Simulation summary

We ran r2SCAN on C7 Sc6 Ta2 (C2/m, no. 12) and found that its volume is 13.0 Å³/atom.